Calculations on the (Al_Si–C_Si) defect complex in α-quartz SiO2 (P3221) (charge 0, spin 1/2, about C1 symmetry, nucleus: O with 1 Si at 1.66 Å, with the most spin) with HSE yield a net p spin on the atom (in its PAW sphere) of 0.721 electrons.